{"compound": "4H-SiC", "space_group": "P63mc", "system": "B on Si's site next to C on Si's site, 4H polytype, charge +1, on the Si site with 4 C at 1.88 to 1.89 Å, atom: B with 3 C at 1.63 Å, part of the defect", "method": "r2SCAN ΔSCF", "remark": "such values missed their lab check, which had only other elements", "B 1s BE shift referenced to the boron-on-silicon defect with charge -1 [eV]": 1.15, "initial-state term of ΔEB(B 1s) (reference: B on the Si site, defect charge -1) [eV]": 1.12, "core-hole screening contribution to the B 1s binding-energy shift with respect to substitutional B_Si with charge -1 [eV]": 0.03}